Calculated properties

Calculations on the hydrated C₂H₆NO⁻ ion in solution (singlet; ligand, in any protonation state: ethanolamine) with B3LYP-D4/C-PCM with no outer waters yield a d(N–H) of the most positively charged hydrogen of 1.023 angstrom and a zero-point energy (ZPE) of 220.1 kJ mol⁻¹.
Calculations on the decomposition of surface-bound CH₃CHOH to surface-bound CH₂CHOH and hydrogen adatom on Cu(111) with optB88-vdW//rev-vdW-DF2 (remark: the same calculation in rev-vdW-DF2 missed its lab check) yield an activation energy (Ea) relative to the adsorbed reactant state of 0.85 eV.
Calculations on the gas-phase ion-pair formation e⁻ + InH(NEt2) → InH⁻ + NEt2⁺ (rearranged) + e⁻ with PBE0-D3(BJ)//ωB97X-D3(BJ) (remark: not checked against measurements) yield a thermochemical threshold at 0 K of 5.83 eV.
Calculations on gaseous MoO2(OEt)⁺ (singlet, cation of: ethoxodioxomolybdenum) with ωB97X-D3(BJ) yield a ZPE of 2.113 eV.
Calculations on InClBr⁺ formation from gas-phase InCl₂Br (e⁻ + InCl₂Br → InClBr⁺ + Cl + 2e⁻) with CCSD(T)//ωB97X-D3(BJ) (remark: not checked against measurements) yield a thermochemical threshold at 0 K of 11.62 eV.
With r2SCAN-D4//ωB97X-D3(BJ), we obtain for the gas-phase dissociation ZrF3 → ZrF2 + F (remark: not checked against measurements; a ground state's spin is unsure) a BDE at 0 K of 6.91 eV.
Calculations on bis(ethylbenzene)molybdenum adsorbed on a full inhibitor layer of trimethoxy(propyl)silane (bound by Si(nPr)(OMe)3 → SiC5H13O2* + CH3O*; 1.7 per nm²) on pristine TiN(100) (surface cell area 1.78 nm², p = 10 Pa) with transition-state theory on rev-vdW-DF2//r2SCAN+rVV10 (remark: not checked against measurements; with estimated vibrations) yield a common logarithm of the fraction of sites occupied by the intact molecule at equilibrium at 250 °C, disregarding reactions of -10.8.
With RPA+rSE@PBEsol//r2SCAN+rVV10, we obtain for SiMe3Cl adsorbed on α-cristobalite SiO2(101) with 4.9 single silanols per nm² (molecular adsorption, coverage 0.61 nm⁻²) (remark: not checked against measurements) an adsorption energy (negative if bound) of -0.51 eV.
Calculations on a Si atom (bonded to H and 3 C) of intact adsorbed SiHMe3 on clean Ru(0001) (adsorption density 0.99 nm⁻²) with r2SCAN+rVV10 (remark: at best metastable, as a reacted form is lower) yield a silicon–hydrogen bond length of 1.49 angstrom, a min. Si-C bond distance of 1.86 angstrom, a longest Si–C bond length of 1.89 angstrom and a perpendicular height above the outermost heavy atom of the adsorbate-free substrate of 4.0 angstrom.
With r2SCAN on HSE06 geometries, we obtain for the N_O–N_O complex in sapphire (aluminum oxide) (charge +1, spin 1/2, about C1 symmetry, nucleus: N with 1 N at 1.42 Å and 3 Al at 1.86 to 2.01 Å, part of the defect, 1.42 Å from the atom with the most spin) (remark: in a test radical the isotropic part was over 25% off the all-electron value) an a_iso(¹⁴N) of 11.2 MHz and a dipolar hyperfine coupling T of ¹⁴N (A∥ = A_iso + 2T) of 14.0 MHz.
Calculations on the gas-phase dissociative ionization e⁻ + Ga(NMe3) → Ga⁺ + NMe3 + 2 e⁻ with ωB97M-V//ωB97X-D3(BJ) (remark: not checked against measurements) yield a thermochemical threshold at 0 K of 6.35 eV.
With DD-RSH-CAM, we obtain for a Tiᵢ center in polar orthorhombic zirconium dioxide (remark: a lower state may be missing; less sure for a partly filled d or f shell; a charge may not be stable; this method missed its lab check) a (1+/2+) charge transition level above the VBM of 5.07 eV, a (1+/2+) charge transition level below the CBM of 1.40 eV, a (0/1+) charge transition level above the VBM of 5.17 eV and a (0/1+) charge transition level below the CBM of 1.30 eV.
Calculations on an adatom of Sb on free-standing monolayer 1T-HfS2 with DFT-HSE06 (remark: not checked against measurements) yield a neutral-state formation energy with the Sb chemical potential set to elemental solid Sb of 2.23 eV.
Calculations on MoF₆ adsorbate on a bare germanium (100) substrate, p(2×2) buckled-dimer surface (molecular adsorption, coverage 0.78 nm⁻²) with r2SCAN+rVV10 (remark: partly dissociated, with a bond stretched by over 18%; the gap nearly closes, so it's sensitive to the cell and method) yield a deformation energy of the surface of 0.69 eV, an adsorbate strain energy (distortion/interaction analysis) of 2.44 eV, a ΔE_int of the deformed adsorbate and slab of -5.07 eV and a nonlocal correlation contribution to the adsorption energy (dispersion) of -0.28 eV.
With DFT-PBEsol, we obtain for m-ZrO₂ (space group P21/c) with substitutional Y at 6.25% and Ti at 3.12% of cation sites plus charge-compensating vacancies at 1.56% of O sites (zero pressure, one Zr₂₉Y₂TiO₆₃ SQS) (remark: not checked against measurements) a shortest lattice parameter of the pseudocubic cell of 5.153 angstrom, a pseudocubic lattice parameter bpc, with apc ≤ bpc ≤ cpc of 5.211 angstrom and a longest edge of the pseudocubic cell of 5.301 angstrom.
Calculations on wz-AlN with a cation-site Yb concentration of 8.33% (zero stress, one Al₄₄Yb₄N₄₈ SQS supercell, coherent switching path through the planar layered-hexagonal structure) with DFT-PBEsol (remark: the same calculation in r2SCAN+rVV10 missed its lab check; real films switch at far lower fields) yield an intrinsic coercive field from the maximum slope of the switching path, forward of 24.0 MV/cm and a homogeneous-switching coercive field from the path's steepest slope, backward of 23.6 MV/cm.
Calculations on the reaction CF3C2H4SH → C3H4F3S* + H* (by S-H scission) on clean Mo(110) (surface cell area 1.12 nm², p = 10 Pa) with transition-state theory on rev-vdW-DF2//r2SCAN+rVV10 (remark: this method missed its lab check on sticking probabilities) yield a lg(r_net / s⁻¹) per site, competing pathways excluded, T = 150 °C of 4.4, a lg(r_net / s⁻¹) per site, competing pathways excluded, T = 250 °C of 4.3, a lg(r_net / s⁻¹) per site, competing pathways excluded, T = 350 °C of 4.3 and a lg(r_net / s⁻¹) per site, competing pathways excluded, T = 450 °C of 4.2.
With PBEsol ΔSCF on r2SCAN geometries, we obtain for an O atom (bonded to 3 Ti at 1.88 to 2.05 Å; bonded to the added Ti; 1.8 Å into the monoclinic ZrO2(010) from the electrode's outer plane) at Ti on Zr's site (3.0 Å into the monoclinic ZrO2(010) from the electrode's outer plane) in a stack of O-enriched TiN(001)/monoclinic ZrO₂(010)/TiN(001) heterostructure (O excess of 5.5 nm⁻²) (remark: atoms' shifts narrowly missed their lab check; one small model of the interface) a ΔBE (O 1s, same atom, with defect minus without) of 0.18 eV, an initial-state term of ΔEB(O 1s) relative to the same atom in the defect-free model of 0.30 eV and a final-state component of the O 1s CLS vs. the same atom in the defect-free cell of -0.12 eV.
With r2SCAN-D4//ωB97X-D3(BJ), we obtain for the dipolar dissociation (DD) channel e⁻ + SiCl₃Br → Br⁻ + [SiCl₃]⁺ + e⁻ (gas phase) (remark: not checked against measurements) a thermochemical threshold at 0 K of 8.46 eV.
With DFT-r2SCAN, we obtain for the F_O–Al_La complex in A-type lanthana (lowest formation energy configuration for each q) (remark: not checked against measurements) an Ω_rel at q = 0 of -2.7 Å^3.
With a collision-limit estimate on r2SCAN-D4//PBE0-D3(BJ), we obtain for the gas-phase reaction GeMe4 → GeMe3 + Me (remark: not checked against measurements) a log10 of the upper-bound first-order rate constant (s⁻¹) in the high-pressure limit at 200 °C of -15.3, a log10 of the upper-bound first-order rate constant (s⁻¹) in the high-pressure limit at 300 °C of -9.4 and a log10 of the upper-bound first-order rate constant (s⁻¹) in the high-pressure limit at 400 °C of -5.2.
With PBE0-D3(BJ)//ωB97X-D3(BJ), we obtain for gaseous SnH2F (name: fluorodihydridotin) (remark: not checked against measurements) an IP_vert of 9.06 eV, an IE_ad of 8.08 eV, a vertical EA of 1.69 eV, an EA_ad of 2.29 eV and an anion vertical detachment energy of 2.70 eV.
Calculations on an ordered monolayer of the phosphonic acid C11H25O4P (R-PO(OH)2 → RPO3H* + H*, R = 11-hydroxyundecyl, H* on a surface anion) on unmodified HfO₂(001) in the monoclinic phase (2-molecule cell, 2.53 molecules/nm²) with r2SCAN+rVV10 on rev-vdW-DF2 geometries (remark: this kind of calculation missed its lab check; such changes were mostly too negative; protons moved, so the layer isn't quite the equation's product; includes a rearrangement of the surface) yield a coating-induced work function change Δφ from the vacuum level shift under flat-band conditions of -1.48 eV.
With DFT-PBEsol, we obtain for Mg-doped m-HfO₂ (P21/c), 6.25 cat% Mg, with 3.12% compensating O vacancies (zero pressure, one Hf₃₀Mg₂O₆₂ SQS) (remark: not checked against measurements) a calculated band gap (counting any defect levels) of 3.72 eV.